Calculations on the reaction MoO2(acac)2 → C10H13MoO6* + H* (by C-H scission; MoO2(acac)2 = bis(acetylacetonato)dioxomolybdenum) at a full inhibitor layer of acetic acid (bound by AcOH → C2H3O2* + ½ H2; 7.4 per nm²), less one molecule per cell, on clean W(110) (1.48 nm² surface unit cell) with rev-vdW-DF2//r²SCAN+rVV10 (remark: not checked against measurements) yield a transition-state energy (relative to the separated reactants) of 1.12 eV, an activation barrier (from the adsorbed state) of 1.75 eV and a shift of the transition-state energy by the inhibitor (inhibited less uninhibited surface, each at its best site) of 6.54 eV.
Calculations on the reaction ZrCp(NMe2)3 → Zr(C5H5)(NMe2)2* + NMe2* (ZrCp(NMe2)3 = (cyclopentadienyl)tris(dimethylamido)zirconium) at a full inhibitor layer of aniline (bound by aniline → C6H6N* + ½ H2; 4.5 per nm²), less one molecule per cell, on pristine (100) surface of TiN (1.78 nm² surface unit cell) with r²SCAN+rVV10 yield a Bader charge of the reacting Ti atom at the transition state of 1.94 e, a Bader charge of the reacting Zr atom at the transition state of 2.19 e and a Bader charge of the reacting N atom at the transition state of -1.17 e.
With optB88-vdW//r²SCAN+rVV10, we obtain for the reaction [C8H17O3P]H* + MoCl5 → [C8H17O3P]MoCl4* + HCl at a full inhibitor layer of octylphosphonic acid (bound by OctPO3H2 → PC8H18O3* + ½ H2; 5.9 per nm²) on clean Mo(110) (1.54 nm² surface unit cell) (remark: not checked against measurements; from a constrained structure, not a true saddle) a transition-state energy (relative to the separated reactants) of 7.03 eV.
With transition-state theory on rev-vdW-DF2//r²SCAN+rVV10, we obtain for the reaction Mo(CO)6 → Mo(CO)5* + CO on Si<sub>0.5</sub>Ge<sub>0.5</sub>(100) with OH on the Si end and H on the Ge end of each dimer, placed on alternate sides of the row (A = 1.22 nm², P = 10 Pa) (remark: this method missed its lab check on sticking probabilities; one random arrangement of the alloy) a log10 of the net rate per site in s⁻¹, ignoring competing reactions (150 °C) of -10.1, a log10 of the net rate per site in s⁻¹, ignoring competing reactions (250 °C) of -8.2, a log10 of the net rate per site in s⁻¹, ignoring competing reactions (350 °C) of -7.0 and a log10 of the net rate per site in s⁻¹, ignoring competing reactions (450 °C) of -6.0.
Calculations on tris(cyclopentadienyl)lanthanum adsorbed on a full inhibitor layer of (dimethylamino)trimethylsilane (bound by SiMe3(NMe2) + H* → SiC3H9* + C2H7N; 2.8 per nm²), less one molecule per cell, on amorphous SiO<sub>2</sub> with 4.1 OH/nm² (1.45 nm² surface unit cell) with optB88-vdW//r²SCAN+rVV10 (remark: not checked against measurements; one patch of a glass that a learned potential made; the slab has a lower form) yield a molecular adsorption energy (negative if bound) of -1.28 eV.
Calculations on the reaction Ru(tmm)(CO)3 → Ru(tmm)(CO)2* + CO (Ru(tmm)(CO)3 = tricarbonyl(trimethylenemethane)ruthenium) at a full inhibitor layer of aniline (bound by aniline → C6H6N* + H*; 2.7 per nm²), less one molecule per cell, on bare amorphous Al<sub>2</sub>O<sub>3</sub> substrate (A = 1.11 nm², P = 10 Pa) with transition-state theory on optB88-vdW//r²SCAN+rVV10 (remark: not checked against measurements; an unconfirmed saddle; one patch of a glass that a learned potential made; with estimated vibrations) yield a log10 of the net rate per site in s⁻¹, ignoring competing reactions (150 °C) of -10.0, a log10 of the net rate per site in s⁻¹, ignoring competing reactions (250 °C) of -7.9 and a log10 of the net rate per site in s⁻¹, ignoring competing reactions (350 °C) of -6.6.
With transition-state theory on optB88-vdW//r²SCAN+rVV10, we obtain for the reaction Ru(tmm)(CO)3 → Ru(CO)3* + tmm* (Ru(tmm)(CO)3 = tricarbonyl(trimethylenemethane)ruthenium) on bare Cu(111) (0.88 nm² cell, gas at 10 Pa) (remark: r2SCAN+rVV10 missed its lab check on sticking probabilities; a lower, reacted state exists; crowded by its periodic images; the product can fall back, so it assumes a further step that takes 1 s; the saddle covers only part of the step; the saddle may be that of another motion; with estimated vibrations) a log10 of the net rate per site in s⁻¹, ignoring competing reactions (150 °C) of -2.1, a log10 of the net rate per site in s⁻¹, ignoring competing reactions (250 °C) of -4.2, a log10 of the net rate per site in s⁻¹, ignoring competing reactions (350 °C) of -5.7 and a log10 of the net rate per site in s⁻¹, ignoring competing reactions (450 °C) of -6.6.
Calculations on tricarbonyl(trimethylenemethane)ruthenium adsorbed on a full inhibitor layer of ethanol (bound by EtOH + OH* → C2H5O* + H2O; 3.4 per nm²) on amorphous MoO<sub>3</sub> slab with a surface OH density of 4.1 per nm², modeling the native oxide on molybdenum (1.46 nm² surface unit cell) with transition-state theory on HSE06-D3(BJ)//r²SCAN+rVV10 (remark: not checked against measurements; one patch of a glass that a learned potential made; with estimated vibrations) yield a Arrhenius activation energy of molecular desorption (250 °C) of 0.65 eV, a log10 of the rate constant of molecular desorption in s⁻¹ (150 °C) of 9.8, a log10 of the rate constant of molecular desorption in s⁻¹ (250 °C) of 11.3 and a log10 of the rate constant of molecular desorption in s⁻¹ (350 °C) of 12.3.
Calculations on the reaction [C3H4F3S]* + HfCl4 → Cl* + [C3H4F3S]HfCl3 at a full inhibitor layer of CF3C2H4SH (bound by CF3C2H4SH + OH* → C3H4SF3* + H2O; 3.3 per nm²), less one molecule per cell, on amorphous HfO<sub>2</sub> with 6.7 OH/nm² (A = 1.19 nm², P = 10 Pa) with transition-state theory on ωB97M-V//r²SCAN+rVV10 (remark: not checked against measurements; from a constrained structure, not a true saddle; in the adsorbed product the ligand only bridges to the surface; one patch of a glass that a learned potential made; the constraint may raise the top; the products lie above the transition state; with estimated vibrations) yield a log10 of the net rate per site in s⁻¹, ignoring competing reactions (150 °C) of -8.8, a log10 of the net rate per site in s⁻¹, ignoring competing reactions (250 °C) of -3.6 and a log10 of the net rate per site in s⁻¹, ignoring competing reactions (350 °C) of -0.8.
With optB88-vdW//r²SCAN+rVV10, we obtain for the reaction C2H5O* → C2H4 + OH* at a full inhibitor layer of ethanol (bound by EtOH + OH* → C2H5O* + H2O; 5.7 per nm²) on model of the native oxide film on cobalt, wurtzite CoO(0001) with bridging OH at a surface density of 5.7 nm⁻² (1.40 nm² surface unit cell) (remark: r2SCAN+rVV10 missed its lab check on layers' densities and losses; the reference surface relaxed to a lower form; this method nearly closes the oxide's gap) a largest barrier from a minimum on the path itself of 2.05 eV and a desorption energy of the gaseous product of 0.80 eV.
With rev-vdW-DF2//r²SCAN+rVV10, we obtain for the reaction N-H* + MoOCl4 → N-MoOCl3* + HCl on Si(100)(2×1) saturated with one NH<sub>2</sub>/H pair per dimer (all NH<sub>2</sub> on one side of the row) (1.18 nm² surface unit cell) (remark: not checked against measurements) a reaction energy (from the separated reactants to the separated products) of -0.36 eV.
With transition-state theory on rev-vdW-DF2//r²SCAN+rVV10, we obtain for the reaction Ru(acac)2(CO)2 → Ru(acac)(CO)2* + acac* (Ru(acac)2(CO)2 = bis(acetylacetonato)dicarbonylruthenium) at a full inhibitor layer of acetic acid (bound by AcOH → C2H3O2* + ½ H2; 7.6 per nm²), less one molecule per cell, on clean Ru(0001) (A = 1.57 nm², P = 10 Pa) (remark: not checked against measurements; a surface atom is drawn up, over an unknown barrier; from a constrained structure, not a true saddle; its electronic state is in doubt; the final products' energy is unknown; with estimated vibrations) a log10 of the net rate per site in s⁻¹, ignoring competing reactions (150 °C) of -65.3, a log10 of the net rate per site in s⁻¹, ignoring competing reactions (250 °C) of -53.5 and a log10 of the net rate per site in s⁻¹, ignoring competing reactions (350 °C) of -45.5.
Calculations on tetrakis(dimethylamido)hafnium adsorbed on a full inhibitor layer of (dimethylamino)trimethylsilane (bound by SiMe3(NMe2) → SiC5H14N* + ½ H2; 1.9 per nm²), less one molecule per cell, on distorted bare cubic TaN(100) surface (A = 1.54 nm², P = 10 Pa) with transition-state theory on r²SCAN+rVV10 (remark: not checked against measurements; the ideal slab's distortion is peculiar to this cell; with estimated vibrations) yield a log10 of the equilibrium fractional coverage by the intact molecule, ignoring reactions (250 °C) of -5.2.
With transition-state theory on optB88-vdW//r²SCAN+rVV10, we obtain for the reaction O-H* + MoO2Br2 → O-MoO2Br* + HBr on disordered RuO2 layer on Ru(0001), with 3.8 OH per nm² (a model of ruthenium's native oxide) (1.57 nm² cell, gas at 10 Pa) (remark: r2SCAN+rVV10 missed its lab check on sticking probabilities; its electronic state is in doubt; one patch of a glass that a learned potential made; the product isn't quite the equation's) a log10 of the reverse rate constant in s⁻¹ (250 °C) of 12.0.
With transition-state theory on rev-vdW-DF2//r²SCAN+rVV10, we obtain for the reaction Ru(C6H6)(chd·H)* + H2 → RuH(C6H6)* + chd·H2 on amorphous WO3 with 4.1 OH per nm² (a model of tungsten's native oxide), carrying the product of O-H* + Ru(C6H6)(chd) → O-Ru(C6H6)(chd·H)* (A = 1.46 nm², P = 10 Pa) (remark: not checked against measurements; a lower path may exist; one patch of a glass that a learned potential made; other bonds change too; with estimated vibrations) a log10 of the net rate per site in s⁻¹, ignoring competing reactions (150 °C) of -1.9, a log10 of the net rate per site in s⁻¹, ignoring competing reactions (250 °C) of -0.7, a log10 of the net rate per site in s⁻¹, ignoring competing reactions (350 °C) of 0.2 and a log10 of the net rate per site in s⁻¹, ignoring competing reactions (450 °C) of 0.8.
With rev-vdW-DF2//r²SCAN+rVV10, we obtain for the reaction Ru(acac)3 → Ru(acac)2* + acac* (Ru(acac)3 = tris(acetylacetonato)ruthenium) on hydroxylated m-ZrO<sub>2</sub>(-111) with 4.5 bridging OH/nm² (1.33 nm² surface unit cell) (remark: not checked against measurements) a reaction energy (from the separated reactants to the adsorbed products) of -1.48 eV.